DFT results

| Formula | Symmetry | System | Theory | Remark | Result |
|---|---|---|---|---|---|
| Ti2GaN | R3m | - | MVS | - | electronic DOS in a window of about ±0.2 eV centered on the Fermi energy 0.429 states/eV per atom; avg. Fermi velocity vF 3.731 10⁵ m/s |
| TaWCN | Pmn21 | - | PBEsol | - | electronic DOS in a window of about ±0.2 eV centered on the Fermi energy 0.293 states/eV per atom; Voigt–Reuss–Hill shear modulus 221.0 GPa; E_Hill 554.0 GPa; polycrystalline Poisson's ratio ν (Hill average) 0.254; polycrystalline longitudinal elastic wave velocity vl 6.524 km s⁻¹; shear sound speed (polycrystalline) 3.748 km s⁻¹ |
| Nb2PtPd | P4/mmm | - | PBEsol | - | electronic DOS in a window of about ±0.2 eV centered on the Fermi energy 0.684 states/eV per atom; Voigt–Reuss–Hill shear modulus 106.0 GPa; E_Hill 276.5 GPa; c11 301.6 GPa; c12 220.3 GPa; c13 169.1 GPa |
| ZrMo2SiC4 | P3m1 | biaxial ε∥ = -0.5%, (10-10) plane | r2SCAN | - | electronic DOS in a window of about ±0.2 eV centered on the Fermi energy 0.322 states/eV per atom; strain energy 0.604 meV per atom; average in-plane stress (tensile positive) -1.465 GPa |
| Zr3Se5Te | P3m1 | - | r2SCAN+rVV10 | - | electronic DOS in a window of about ±0.2 eV centered on the Fermi energy 0.150 states/eV per atom |
| Zr2Mo | P-3m1 | constrained to the Ta2Mo lattice | HSE06 | - | electronic DOS in a window of about ±0.2 eV centered on the Fermi energy 1.027 states/eV per atom |
| HfZr3Pd2 | P4mm | - | vdW-DF3-opt1 | - | electronic DOS in a window of about ±0.2 eV centered on the Fermi energy 0.678 states/eV per atom |
| Ni5Ag | Cmmm | - | r2SCAN-L | - | electronic DOS in a window of about ±0.2 eV centered on the Fermi energy 1.439 states/eV per atom; electron spin polarization in an energy window around EF -77.29 %; maximum local spin moment 0.630 μB |
| WGeSi | C2/c | - | mBEEF | - | electronic DOS in a window of about ±0.2 eV centered on the Fermi energy 0.373 states/eV per atom |
| TiIn | P4/mmm | - | r2SCAN | - | electronic DOS in a window of about ±0.2 eV centered on the Fermi energy 0.704 states/eV per atom; avg. Fermi velocity vF 4.133 10⁵ m/s; Voigt–Reuss–Hill shear modulus 64.21 GPa; E_Hill 160.5 GPa; c11 193.9 GPa; c12 55.55 GPa |
| ScNi4Ga | F-43m | - | SCAN | - | electronic DOS in a window of about ±0.2 eV centered on the Fermi energy 0.711 states/eV per atom |
| In2GaAsBi2 | Imm2 | constrained to the In2GaAsSb2 lattice | TASK | - | electronic DOS in a window of about ±0.2 eV centered on the Fermi energy 0.018 states/eV per atom |
| Ba2Pd2SiGe5 | Amm2 | under +3.6% shear between [010] and [100] | optB88-vdW | - | electronic DOS in a window of about ±0.2 eV centered on the Fermi energy 0.383 states/eV per atom; shear stress component 0.832 GPa |
| SrNiPtZn2 | Cmcm | - | LDA | doubtful | electronic DOS in a window of about ±0.2 eV centered on the Fermi energy 0.337 states/eV per atom |
| Ta3HfC4 | Pmmm | - | WC | - | electronic DOS in a window of about ±0.2 eV centered on the Fermi energy 0.314 states/eV per atom |
| As2O2Se | I4/mmm | - | PBEsol | - | electronic DOS in a window of about ±0.2 eV centered on the Fermi energy 0.061 states/eV per atom |
| Hf3TiC2N2 | P4mm | - | r2SCAN+SOC | - | electronic DOS in a window of about ±0.2 eV centered on the Fermi energy 0.235 states/eV per atom |
| HfSnS4 | Cmmm | - | r2SCAN | - | electronic DOS in a window of about ±0.2 eV centered on the Fermi energy 0.041 states/eV per atom |
| SrPd2In | P63/mmc | -0.5% uniaxial strain along [11-20] | HSE06 | - | electronic DOS in a window of about ±0.2 eV centered on the Fermi energy 0.377 states/eV per atom; strain energy 0.248 meV per atom; σ (uniaxial, tension positive) -0.607 GPa |
| YHfIn2 | P4/mmm | - | MS-B86bl | - | electronic DOS in a window of about ±0.2 eV centered on the Fermi energy 0.804 states/eV per atom; avg. Fermi velocity vF 3.607 10⁵ m/s |
| Au2AgAl | C2/m | on the lattice of Au2AgZn | r2SCAN+rVV10 | - | electronic DOS in a window of about ±0.2 eV centered on the Fermi energy 0.236 states/eV per atom; avg. Fermi velocity vF 10.39 10⁵ m/s |
| Ta2Mo | Fmmm | - | PBEsol | - | electronic DOS in a window of about ±0.2 eV centered on the Fermi energy 0.888 states/eV per atom; avg. Fermi velocity vF 5.928 10⁵ m/s; Voigt–Reuss–Hill shear modulus 73.32 GPa; E_Hill 198.6 GPa; Drude plasma energy ħω_p averaged over directions 7.918 eV; ρ0λ averaged over transport directions 5.650 10⁻¹⁶ Ω m² |
| In3SeS | P2/m | - | r2SCAN+SOC | - | electronic DOS in a window of about ±0.2 eV centered on the Fermi energy 0.192 states/eV per atom |
| RhSn2 | Fm-3m | +2% (001) biaxial strain, out-of-plane dimension fixed | rev-vdW-DF2 | - | electronic DOS in a window of about ±0.2 eV centered on the Fermi energy 0.468 states/eV per atom; avg. Fermi velocity vF 7.244 10⁵ m/s; strain energy 10.94 meV per atom; average in-plane stress (tensile positive) 3.628 GPa |
| Zr4GaGeC2 | P-6m2 | constrained to the Zr4GaSnC2 lattice | AM05 | - | electronic DOS in a window of about ±0.2 eV centered on the Fermi energy 0.359 states/eV per atom |
| Cu2Sn | P-3m1 | - | HSE06 | - | electronic DOS in a window of about ±0.2 eV centered on the Fermi energy 0.242 states/eV per atom |
| HfIr2In | Fm-3m | - | TM | - | electronic DOS in a window of about ±0.2 eV centered on the Fermi energy 0.928 states/eV per atom; avg. Fermi velocity vF 3.220 10⁵ m/s |
| Hf4ZnGeC2 | P-6m2 | constrained to the Hf4AuGeC2 lattice | r2SCAN | doubtful: the average over energy may be far from the value at the Fermi level itself, and can even change the other way | electronic DOS in a window of about ±0.2 eV centered on the Fermi energy 0.376 states/eV per atom |
| Co2PdSn4 | R-3m | - | BLYP | - | electronic DOS in a window of about ±0.2 eV centered on the Fermi energy 0.737 states/eV per atom |
| BaAg2MoS4 | I222 | - | PBEsol | not the ground state | electronic DOS in a window of about ±0.2 eV centered on the Fermi energy 0.268 states/eV per atom; electron spin polarization in an energy window around EF 26.92 %; maximum local spin moment 1.048 μB |
| BaIr2Cu | R3m | - | WC | - | electronic DOS in a window of about ±0.2 eV centered on the Fermi energy 1.079 states/eV per atom; avg. Fermi velocity vF 2.415 10⁵ m/s |
| ReSSe | P-3m1 | - | LDA (VWN) | - | electronic DOS in a window of about ±0.2 eV centered on the Fermi energy 0.631 states/eV per atom |